Calculated properties

* Ta3Ni (P4/mmm): MACE-MPA-0 (machine-learned potential) volume 16.4 Å³/atom
* BaAgAuSiSe4 (C2): LDA volume 24.8 Å³/atom